{"formula": "AgPN₂", "sg": "I4̄2d, no. 122", "xc": "HSE", "ΔE_f [eV/atom]": -0.1}
{"formula": "Pd₂Cu", "sg": "Immm, no. 71", "xc": "r²SCAN", "net magnetic moment μ [Bohr magnetons per atom]": 0.0}
{"formula": "MnCo4Ge6", "sg": "I-42m", "xc": "r²SCAN", "theoretical density [g/cc]": 7.61, "E_compound − E_competing phases [meV/atom]": 66, "cohesion energy [eV/atom]": 4.20, "DOS at E_F [per eV per atom]": 0.28}
{"formula": "Mg₃WO₆", "sg": "R3, no. 146", "xc": "HSE", "ΔE_f [eV/atom]": -2.6}
{"formula": "AlSbSe₄", "sg": "I222, no. 23", "xc": "G0W0 from r2SCAN (with r2SCAN's spin-orbit coupling added)", "calculated E_g^dir (G0W0+SOC) [eV]": 2.76, "calculated G₀W₀+SOC gap difference E_g(direct) − E_g(fundamental) [eV]": 0.17}
{"formula": "Ga₃Al₅N₈", "sg": "I4̄3m, no. 217", "xc": "r²SCAN", "net magnetic moment μ [Bohr magnetons per atom]": 0.0}
{"formula": "Rb₂Zn₂ZrSeS₄", "sg": "Cmcm, no. 63", "xc": "r²SCAN", "theoretical density [g/cc]": 3.86, "E_compound − E_competing phases [meV/atom]": 28, "cohesion energy [eV/atom]": 3.84}
{"formula": "BaSrMgWO₆", "sg": "F4̄3m, no. 216", "xc": "r²SCAN", "ΔE_f [eV/atom]": -3.0}